DFT results

compound & functional & remark & result \\
\hline
single W adatom on Ta(110) with 0.25 ML Ga substituted into the top layer & r²SCAN+rVV10 & the added element's arrangement is assumed & closest Ta separation at the energetically most favourable adsorption site 2.48 Å; Δz from the clean surface's topmost atom, at the most stable binding site 1.38 Å; Bader partial charge at the energetically preferred site -0.59 e; adatom local spin magnetic moment, magnitude, by Hirshfeld analysis at the energetically most favorable site 0.00 μB \\
single Cl adatom on clean TaC(100) & r²SCAN+rVV10 & - & shortest adatom–Ta bond length at the saddle point of the hop with the lowest activation energy 2.79 Å; adatom height at the transition state of the easiest hop, relative to the clean surface's outermost atom 2.24 Å; net Bader charge at the saddle point of the lowest-energy hopping path -0.69 e; size of the adatom's Hirshfeld spin moment at the activated state of the easiest hop 0.00 μB \\